Simulation summary

WC gives VTi₂C₂Si (P6₃mc, hexagonal) a density of states within about 0.4 eV of the Fermi energy of 0.408 states/eV per atom.
DFT-r2SCAN gives Zr5VNb6 (Imm2) a density of states within about 0.4 eV of the Fermi energy of 1.395 states/eV per atom and an enthalpy of mixing ΔH_mix from the Fd3̄m end members VNb and ZrNb of 3.023 meV per atom.
r2SCAN+D3(BJ) predicts that NbTiS4 (P-1) has a density of states within about 0.4 eV of the Fermi energy of 0.456 states/eV per atom and a largest normal-mode wavenumber at the simulation cell's Brillouin-zone center of 402.8 cm^-1.
DFT-HSE06 gives VZrTa₁₀ (C2/m, monoclinic) a density of states within about 0.4 eV of the Fermi energy of 1.166 states/eV per atom and a largest normal-mode wavenumber at the simulation cell's Brillouin-zone center of 200.4 cm^-1.
r2SCAN-L predicts that ordered Y₃ZnAl₀.₅In₁.₅ (I4mm, tetragonal) has a density of states within about 0.4 eV of the Fermi energy of 0.588 states/eV per atom.
optB86b-vdW predicts that Fe2Pt2Ga (C2/m) has a density of states within about 0.4 eV of the Fermi energy of 0.775 states/eV per atom, a spin polarization near EF of -44.32 % and a maximum local spin moment of 2.612 μB.
DFT-r2SCAN gives AlPtGe (F4̄3m, cubic) (remark: doubtful) a density of states within about 0.4 eV of the Fermi energy of 0.307 states/eV per atom.
DFT-r2SCAN gives Ca₃Sr₂Ba (P4/mmm, tetragonal) a density of states within about 0.4 eV of the Fermi energy of 1.405 states/eV per atom.
optB88-vdW predicts that IrCoRu₂Mo₂Si₆ (Fmm2, orthorhombic) (+1.2% shear strain between [010] and [001]) has a density of states within about 0.4 eV of the Fermi energy of 0.447 states/eV per atom.
DFT (LDA) gives RuCuW₄Ta₄ (Cmmm, orthorhombic) a density of states within about 0.4 eV of the Fermi energy of 0.689 states/eV per atom.
DFT-PBEsol predicts that TiZrHfN₃ (P6̄m2, hexagonal) has a density of states within about 0.4 eV of the Fermi energy of 0.281 states/eV per atom, a Voigt–Reuss–Hill shear modulus of 152.2 GPa, a Hill Young's modulus EH of 385.0 GPa, a second-order elastic constant C11 of 519.8 GPa, a second-order elastic constant C12 of 152.7 GPa and a second-order elastic constant C13 of 133.2 GPa.
PBEsol+D3(BJ)+SOC gives LiSe₃S₅ (P1, triclinic) a density of states within about 0.4 eV of the Fermi energy of 0.277 states/eV per atom.
HSE03 gives SrCaMg3Ga (R3m) a density of states within about 0.4 eV of the Fermi energy of 0.567 states/eV per atom and a largest normal-mode wavenumber at the simulation cell's Brillouin-zone center of 280.0 cm^-1.
DFT-PBEsol gives Zr2Ti3VC6 (P4/mmm) a density of states within about 0.4 eV of the Fermi energy of 0.291 states/eV per atom, a Voigt–Reuss–Hill shear modulus of 176.1 GPa, a Hill Young's modulus EH of 429.1 GPa, a second-order elastic constant C11 of 480.4 GPa, a second-order elastic constant C12 of 155.4 GPa and a second-order elastic constant C13 of 114.9 GPa.
vdW-DF3-opt2 gives MoNb (Imma, orthorhombic) a density of states within about 0.4 eV of the Fermi energy of 0.713 states/eV per atom.
TPSS predicts that WIr3O8 (R-3) has a density of states within about 0.4 eV of the Fermi energy of 0.320 states/eV per atom.
optB88-vdW predicts that Cu2VTe4 (P-42m) has a density of states within about 0.4 eV of the Fermi energy of 0.661 states/eV per atom.
DFT-r2SCAN gives Ru₂CaBa₃O₉ (P3̄m1, trigonal) a density of states within about 0.4 eV of the Fermi energy of 0.617 states/eV per atom.
DFT-HSE06 predicts that MoTiZr₄N₆ (P3m1, trigonal) has a density of states within about 0.4 eV of the Fermi energy of 0.355 states/eV per atom.
DFT-PBEsol gives Pt2Pd3Cu (P4/mmm) a density of states within about 0.4 eV of the Fermi energy of 1.342 states/eV per atom.
MS0 gives MnTa₂ (I4/mcm, tetragonal) a density of states within about 0.4 eV of the Fermi energy of 0.957 states/eV per atom, a spin polarization near EF of -6.15 % and a maximum local spin moment of 1.482 μB.
HSE12 gives ordered ZrTe₀.₅Se₀.₅ (Imma, orthorhombic) a density of states within about 0.4 eV of the Fermi energy of 0.448 states/eV per atom.
OFR2 gives Mo₃CP₂ (R32, rhombohedral) a density of states within about 0.4 eV of the Fermi energy of 0.439 states/eV per atom and an enthalpy of mixing ΔH_mix from the P6̄m2 end members MoP and MoC of 175.7 meV per atom.
vdW-DF2 gives Sn₂Ni₃Cu₃ (Fmmm, orthorhombic) a density of states within about 0.4 eV of the Fermi energy of 0.592 states/eV per atom.